Computed values

Al grain-boundary diffusion in fcc Ir along the Σ5 (310)[001] symmetric tilt boundary; r²SCAN (remark: this method missed its lab check); E_seg relative to the most stable bulk Ir site (negative = bound) -0.18 eV